DFT-PBEsol gives zinc blende GaN with P on 4.17% of the anion sites (Ga48P2N46 periodic cell, no epitaxial constraint, relaxed lattice) (remark: not checked against measurements) a lattice constant a of 4.537 Å.
LAK on r²SCAN geometries gives an In atom (bonded to 5 O; 3.65 Å from the defect) at interstitial H (charge -1; as a hydroxyl; nearest metals In at 2.7 Å, In at 2.7 Å, In at 2.7 Å, In at 2.8 Å and Ga at 3.1 Å) in amorphous indium gallium zinc oxide with an atomic ratio of In:Ga:Zn = 3:1:1 (remark: such values missed their lab check, which had only other elements; a learned potential made the glass; metals trap two of the electrons, and in HSE06 such forms are almost never as stable as charge +1; includes a lasting rearrangement of the glass) a ¹¹⁵In quadrupolar coupling constant C_Q of 115 MHz.
r²SCAN+rVV10 gives polar orthorhombic HfO2 (space group 29) with a cation-site Sn fraction of 6.25% (ε = +2% (biaxial), (111) film, Hf30Sn2O64 SQS supercell, uniform P reversal, spacer and polar layers trading places) (remark: not checked against measurements) a ferroelectric switching barrier of 45.1 meV per formula unit, an energy difference between the reversed and initial states at fixed dopant positions of 0.0 meV per formula unit, a ½ΔP on switching, c-axis component of 45.4 μC cm⁻² and an out-of-plane spontaneous polarization of 25.9 μC cm⁻².
BEEF-vdW on rescaled rev-vdW-DF2 geometries predicts that a layer of atomic oxygen on the (111) surface of rhodium (14.2 oxygen atoms per square nanometer) (remark: the same calculation in rev-vdW-DF2 missed its lab check on pure metals) has an average adsorption energy per O atom relative to H2O(g) − H2(g), negative if exothermic of 1.06 eV.
DFT (r2SCAN) gives an O atom (bonded to 4 Ga; 3.62 Å from the defect) at interstitial H (charge +1; as a hydroxyl; nearest metals Ga at 2.4 Å, Ga at 2.4 Å, Ga at 2.8 Å, Zn at 3.0 Å and Ga at 3.1 Å) in amorphous indium gallium zinc oxide with an atomic ratio of In:Ga:Zn = 1:4:1 (remark: not checked against measurements; a learned potential made the glass; without the cell's charged background, about 0.2 eV higher per unit of positive charge; with the core hole its sign may differ) an initial-state ΔBE(O 1s) vs. the O mean in the defect-free film of 0.52 eV and an initial-state ΔBE(O 1s) vs. the same atom without the defect of 0.21 eV.
RPBE ΔSCF on r²SCAN+rVV10 geometries predicts that an F atom (bonded to 3 Pd of the surface; one of 2 alike) of reacted XeF2 (split into Xe (on Pd) and 2 × F (on Pd)) on pristine Pd(111) (areal coverage of 0.95 per square nanometer) (remark: not checked against measurements; other products may be lower) has a F 1s BE shift (after adding the work function of the surface without adsorbates, reference: F attached to Xe in XeF2 vapor) of -4.12 eV.
LAK on r²SCAN geometries predicts that a Ga atom (bonded to 4 O; to 5 O without the defect; 2.55 Å from the defect) at an O vacancy holding one H (charge -1; as H on metal; the missing O was bonded to 3 Ga; nearest metals Ga at 1.9 Å, Ga at 1.9 Å, Ga at 2.0 Å, Ga at 2.6 Å and Ga at 3.2 Å) in amorphous Ga2O3 (remark: such values missed their lab check; a learned potential made the glass; metals trap two of the electrons) has a ⁷¹Ga QCC (C_Q) of 14.1 MHz.
r²SCAN-D4//ωB97X-D3(BJ) predicts that the reactant-side complex (gas-phase ligand exchange, TaH3Cl2 + BH3 → TaH4Cl + BH2Cl) (spin singlet) (remark: not checked against measurements) has a 298 K enthalpy referenced to the isolated reactants of -213.6 kJ/mol.
r²SCAN + T-matrix and Boltzmann transport gives Fe on C's site in 4H-SiC (P63mc) (4H polytype, quasi-cubic (k) C site, charge +1, 1 unpaired electron, Fe relaxed off the site, like an interstitial beside a vacancy, no free-carrier scattering, 1e20 defects/cm³) (remark: this method missed its lab check on dopants that give free carriers; the defect's scattering is probably a little low; leaves out scattering by the defect's spin or reorientation; may not be converged in the phonon mesh) a lattice thermal conductivity perpendicular to the c axis at 300 K of 151 W/m-K and a κL ∥ c at 300 K of 138 W/m-K.
PBEsol (partly with r²SCAN force constants) + T-matrix and Boltzmann transport gives La_{In} in bixbyite In2O3 (C2 site of the In sublattice, net charge +2, 1x10^20 defects per cm^3, ignoring scattering by free electrons and holes) (remark: the same calculation in r2SCAN missed its lab check on dopants that give free carriers; the defect's scattering is probably a little low; rough, as an atom is too loosely held to be harmonic) a phonon thermal conductivity at 300 K with defect-induced force-constant changes but no mass difference of 7.51 W/m-K.
LDA + Kubo-Greenwood on PBEsol geometries gives a-Mo30Si45C25 (quenched from the melt, no thermal motion) (remark: the same calculation in r2SCAN missed its lab check on glasses; the true value may be far higher, owing to localization; glasses richer in Si come out far too low; some light atoms bonded to each other; a learned potential made the glass) a ρ0 of 288 μΩ cm.
hybrid DFT (HSE06) predicts that the Cl_{O}–Ge_{Al} complex in alpha-Al2O3 (R-3c, #167) (charge +1, spin 1/2, about C1 symmetry, nucleus: O with 3 Al at 1.83 to 1.97 Å and 1 Ge at 2.01 Å, 2.01 Å from the atom with the most spin) (remark: this charge is never the stable one) has a p-orbital spin population in the atom's PAW sphere of 0.104 electrons.
DFT (r2SCAN) gives an V atom inserted into amorphous Ru50Ti50 (atom relaxed after insertion at the largest voids, unweighted mean over sites) (remark: not checked against measurements; a learned potential made the glass) a dissolution energy relative to bulk V of 0.22 eV.
ωB97X-D3(BJ) predicts that the reactant complex of the gas-phase protolysis RuF5 + H2O2 → Ru(OOH)F4 + HF (quartet) has a ruthenium–fluorine distance for the bond that the reaction cleaves of 2.09 Å, a Mayer bond order for the ruthenium–fluorine bond that undergoes cleavage in the reaction of 0.35, a hydrogen–oxygen distance for the bond that the reaction cleaves of 1.32 Å, a Mayer bond order for the hydrogen–oxygen bond that undergoes cleavage in the reaction of 0.38, a r_Ru–O (bond formed during the reaction) of 3.68 Å and a Mayer bond order of the new Ru–O bond made by the reaction of 0.00.
hybrid DFT (HSE06) predicts that Sc-doped m-Hf0.75Zr0.25O2 (P21/c), 12.5 cat% Sc, with 3.12% compensating O vacancies (cell and ions relaxed to zero stress, single Hf21Zr7Sc4O62 SQS cell) (remark: not checked against measurements) has a shortest cell edge in the pseudocubic setting of 5.148 Å, a bpc (apc ≤ bpc ≤ cpc) of 5.163 Å and a pseudocubic long-axis length of 5.300 Å.
DFT (r2SCAN) gives the V_{O}–H_{i} complex in antiferrodistortive SrTiO3 (charge +1, on the O site with 2 Ti at 1.96 Å and 4 Sr at 2.67 to 2.85 Å, atom: O with 2 Ti at 1.85 to 2.02 Å and 4 Sr at 2.71 to 2.85 Å, 3.9 Å from the defect) (remark: the H fills the vacancy) a ground-state q_Bader(O) of -1.28 e and a shift in the QTAIM atomic charge of O from its value in the defect-free crystal of 0.03 e.
DD-r²SCAN gives the F_{O}–Zr_{Sc} complex in cubic Sc2O3 (Ia-3, #206) (energetically preferred configuration in each charge state) (remark: the supercell may bias an open shell's anisotropy; not checked against measurements) a biaxial strain coefficient of the defect formation energy ((001) plane, tensile positive), lowest value over all orientations, charge state +1, Fermi energy at the valence-band edge of -72 meV/%, a maximum dE_f/dε over defect orientations for biaxial tensile strain in the (001) plane, q = +1, EF at the VBM of -60 meV/%, a strain sensitivity of the defect formation energy under [110] uniaxial tensile stress, signed minimum over orientations (q = +1, Fermi level at VBM) of -40 meV/% and an upper limit over orientations of the formation energy vs. tensile strain slope, uniaxial stress along [110], charge +1, Fermi energy at the valence band edge of -13 meV/%.
LAK on r²SCAN geometries predicts that an O atom (bonded to 3 In and 1 Ga at 1.86 to 2.36 Å) in amorphous indium gallium zinc oxide with an atomic ratio of In:Ga:Zn = 10:1:1 (pristine, quenched model 5) (remark: such values missed their lab check; a learned potential made the glass) has a NQCC C_Q for ¹⁷O of 2.26 MHz.
rev-vdW-DF2//r²SCAN+rVV10 gives the reaction Zr* + 4 F* + 3 Hacnac(g) → Zr vacancy + ZrF(acnac)3(g) + 3 HF(g) (acnac = 4-iminopent-2-en-2-olate) at a top Zr atom (originally bonded to 6 F; already out on the surface, 6.4 Å from its lattice site) on F-terminated m-ZrO2(-111) (18.0 F nm⁻²) (after surface restructuring, in a cell of 1.33 nm²) (remark: r2SCAN+rVV10 missed its lab check on which materials etch; the last uptake includes an O atom's return to its site; the surface has many rebuilt forms, and lower ones may exist; the surface is metastable, as it has a lower form) a net reaction energy per atom removed of 2.67 eV.
collision-limit rate theory on PW6B95-D3(BJ)//ωB97X-D3(BJ) predicts that the exchange reaction TaH3Br2(g) + BH3(g) → TaH4Br(g) + BH2Br(g) (remark: not checked against measurements; no saddle was found, and the real rate may be far lower; the pair may be trapped as a complex) has a base-10 logarithm of an upper limit to the limiting high-pressure rate constant k∞ in cm³ molecule⁻¹ s⁻¹ at 100 °C of -24.9, a base-10 logarithm of an upper limit to the limiting high-pressure rate constant k∞ in cm³ molecule⁻¹ s⁻¹ at 200 °C of -21.3, a base-10 logarithm of an upper limit to the limiting high-pressure rate constant k∞ in cm³ molecule⁻¹ s⁻¹ at 300 °C of -19.0 and a base-10 logarithm of an upper limit to the limiting high-pressure rate constant k∞ in cm³ molecule⁻¹ s⁻¹ at 400 °C of -17.4.
DFT (r2SCAN) gives a Zn atom (bonded to 5 O; 3.12 Å from the defect) at an O vacancy holding one H (charge +1; as H on metal; the missing O was bonded to 4 In; nearest metals In at 2.1 Å, In at 2.2 Å, In at 2.4 Å, In at 2.7 Å and Zn at 3.0 Å) in amorphous indium gallium zinc oxide with an atomic ratio of In:Ga:Zn = 2:1:3 (remark: such values missed their lab check; a learned potential made the glass) a ⁶⁷Zn NQCC (C_Q) of 8.9 MHz and an EFG asymmetry parameter η of 0.53.
r²SCAN+rVV10 on r²SCAN geometries gives one impact of a neutral 50 eV Ar atom on (0001) surface of α-quartz SiO2 with 9.7 geminal silanols per nm², after 9.7 OH/nm² have been substituted by Cl (θ = 0°, impact point 0.1 Å from the uppermost Si atom, impact parameter 1.31 Å to an Cl at +1.5 Å and 0.10 Å to an Si at 0 Å relative to the top, Ts = 0 K, at the instant of maximum projectile force) (remark: not checked against measurements; one trajectory, not a mean) an E_pot − E_pot(slab at rest, projectile at ∞) of 17.65 eV.
hybrid DFT (HSE06) predicts that Fe on Ga's site next to interstitial Li in wurtzite GaN (P63mc) (charge 0, spin 2, about Cs symmetry, nucleus: Ga with 4 N at 1.91 to 1.96 Å, 3.06 Å from the atom with the most spin, mean of 2 alike) has a ⁶⁹Ga quadrupole coupling constant of -8.00 MHz, an EFG asymmetry parameter η of 0.62, a N↑ − N↓ in the atom's Voronoi cell of 0.009 electrons, a s-projected spin magnetization within the atom's PAW sphere of 0.002 electrons, a p-orbital spin population in the atom's PAW sphere of 0.003 electrons and a Nd↑ − Nd↓ in the atom's PAW sphere of 0.003 electrons.
r²SCAN + transition-state theory gives hydrogen interstitial defect in amorphous In-Ga-Zn oxide of metal composition In:Ga:Zn = 1:3:6 (N = 154 atoms, sample 2) (remark: a learned potential made the glass; not checked against measurements) a proton diffusivity relative to that of the deuteron at 100 °C of 1.5.
LAK on r²SCAN geometries gives an O atom (bonded to 1 In and 2 Ga; 3.84 Å from the defect) at interstitial H (charge -1; as a hydroxyl; nearest metals Zn at 2.5 Å, Zn at 2.6 Å, In at 2.8 Å, Ga at 2.9 Å and Zn at 3.1 Å) in amorphous InGaZnO4 of low density (5.24 g/cm³) (remark: such values missed their lab check; a learned potential made the glass; the structure isn't a minimum in HSE06; metals trap two of the electrons, and in HSE06 such forms are almost never as stable as charge +1; the sign means little, as η is near 1) a NQCC C_Q for ¹⁷O of 4.24 MHz.
HISS gives N on O's site next to N on O's site in monoclinic HfO2 (P21/c) (on the O site with 3 Hf neighbours at a mean 2.08 Å and the O site with 3 Hf neighbours at a mean 2.08 Å, net spin 1 μB at charge +3 and 2 μB at charge +2, in a metastable form at charge +3) (remark: it has rearranged away from the named sites; the spin is unsure; the host also self-traps holes; such barriers missed their lab check, and real ones can be far lower) a classical activation energy for hole capture at charge +2, from the CC diagram of 0.16 eV and a Marcus hole-capture barrier, q = +2 of 0.13 eV.
RPBE on r²SCAN geometries predicts that interstitial In diffusion in Ta5N6 (P6_3/mcm, #193) (remark: not checked against measurements; a lower path may be missing; may be a little too low, as the path may rely on the cell's periodic images) has an activation energy for migration in three dimensions of 5.86 eV, a highest saddle-point energy along the In diffusion path relative to bulk In of 11.05 eV and a migration barrier for purely interstitial diffusion, without occupying a host lattice site of 13.24 eV.
r²SCAN+rVV10 gives the reaction In(en)* + 3 F* → In vacancy + InF3(en)(g) (en = ethylenediamine) at a top In atom (originally bonded to 6 F) on InF3(01-12) (1.17 nm² cell) (remark: not checked against measurements) a desorption energy (E_des) of the etch product of 5.30 eV.
hybrid DFT (HSE06) gives the Ga_As centre near the interface of Al2O3-capped In0.5Ga0.5As(110) (0.7 Å into the In0.5Ga0.5As from interface 1, the upper (110) face of In0.5Ga0.5As against Al2O3, at a site bonded to 1 Al + 2 Ga + 1 In) (remark: one site in one model; one charge is only metastable; includes a wider rearrangement of the stack; this method missed its lab check) a (+2/+1) charge transition level above the VBM of In0.5Ga0.5As of -0.06 eV, an EC − Et (+2/+1, In0.5Ga0.5As) of 0.58 eV, a thermodynamic charge-state transition energy (+2/+1) measured from the valence band top of amorphous Al2O3 of 4.04 eV and an Ec − E(+2/+1), amorphous Al2O3 of 1.39 eV.
DFT (r2SCAN) gives a Si dangling bond (backed by three O) with added O near the interface of SiO2 on Si0.75Ge0.25(001) strained to Si (d_int = 3.6 Å (in a-SiO2, from interface #2)) (remark: one site in one model; the site was built around H, so may be tight; a lower structure may be missing; the passivant also bonds to other atoms; not checked against measurements) an energy released on binding a free O atom when EF lies at the top of the Si0.75Ge0.25 valence band of 5.97 eV, an energy cost of removing the bound O as a free atom with EF at mid-gap of Si0.75Ge0.25 of 6.26 eV and a binding energy relative to an isolated O atom with the Fermi level at the conduction band minimum of Si0.75Ge0.25 (positive = bound) of 6.54 eV.
r²SCAN molecular dynamics gives one impact of a neutral 25 eV Ne atom on Si(100)-(2×1), with one Br on each dimer atom (incident along the normal, aimed at a point 0.1 Å from the highest Si atom, on a line that passes 0.77 Å from Br 2.1 Å above the top and 0.10 Å from Si at the top, slab at 0 K, depths below the host's highest atom, negative above it) (remark: one trajectory, not a mean) a potential energy change at 0.8 fs of 0.01 eV, a potential energy change at 5 fs of 0.11 eV, a potential energy change at 9.3 fs of 1.26 eV, a potential energy change at 13.8 fs of 8.47 eV, a potential energy change at 17.3 fs of 14.86 eV and a potential energy change at 21.1 fs of 8.76 eV.
rev-vdW-DF2 gives the reaction H2O* → OH* + H* on Al-terminated NiAl(100) an oxygen-hydrogen distance in the activated complex (bond being broken) of 1.28 Å, a TS imaginary mode frequency with a frozen slab (absolute value) of 1350 cm⁻¹, a Q_ads^TS (Bader, net) of -0.74 e and a ZPE correction to the forward barrier of -0.17 eV.